DFT results

ZrWN2 (#174) was studied in r²SCAN, where its resistivity ρ at 300 K equals 45.4 μΩ cm.
Within AM05, TiAl3 (#123) is found to have a DOS within ~0.2 eV of EF of 0.774 states/eV per atom and a mean Fermi velocity ⟨vF⟩ of 3.904 10⁵ m/s.
Within vdW-DF2, Nb2PtNi (#65) is found to have a DOS within ~0.4 eV of EF of 0.876 states/eV per atom.
Within LDA, SnGeSi (#12) (under biaxial strain of -0.8% in the (100) plane) is found to have a cell volume per atom of 24.0 Å³ per atom.
Within AM05+SOC, SrMgAl3 (I-4m2) (remark: doubtful: it includes the strain energy of another functional's geometry) is found to have a ΔHf of -0.14 eV atom⁻¹.
Within MS2, MgZrIrIn (#216) is found to have a cell volume per atom of 17.7 Å³ per atom.
Within PBEsol+DMFT, Nb4GaC2P (P-6m2) is found to have a largest lasting magnetic moment of any d shell in the paramagnetic regime of 0.079 μ_B, a largest equal-time local magnetic moment of any d shell of 1.693 μ_B and a mass enhancement m*/m of 1.067.
Within EAM (force field), ZrFe3Co2 (#44) is found to have a bulk modulus of 200 GPa.
NbPtAl (#216) was studied in PBEsol, where its aggregate compressional wave velocity VP equals 5.426 km s⁻¹, its S-wave velocity of the polycrystalline material equals 2.847 km s⁻¹ and its Debye temperature from elastic constants equals 361.0 K.
Within PBEsol+SOC, LiFeHf2O6 (#146) (same cell size and shape as LiFeTi2O6) is found to have a net magnetic moment μ of 0.10 Bohr magnetons per atom.
Pt3Ag5 (R-3m) was studied in PET-OMAD-S (machine-learned potential), where its cell volume per atom equals 15.8 Å³ per atom.
Within G0W0+BSE, RbCsSc2S4 (#187) is found to have a lowest direct exciton binding energy of 0.577 eV, an excitation energy of the lowest-lying bright excitonic state of 3.514 eV and an index of refraction at 589 nm (excitons included) of 2.453.
Sr2AuAs (#166) was studied in RPA@r2SCAN, where its ΔHf equals -1.01 eV atom⁻¹.
In2GaAlSb3As (#1) was studied in LDA, where its cell volume per atom equals 29.1 Å³ per atom.
Cd2Pb3S2Te3 (#160) (same cell size and shape as Cd2Hg3S2Te3) was studied in r²SCAN, where its mean nearest-neighbour distance equals 2.769 Å and its mean Pb-site bond distance (CN = 4) equals 2.951 Å.
Sr2SeTe (#123) was studied in PET-OMat-S (machine-learned potential), where its ΔHf equals -1.87 eV atom⁻¹.